Computed values

ZrSi3C4 (space group #160)
functional: HSE06
calculated E_g: 1.71 eV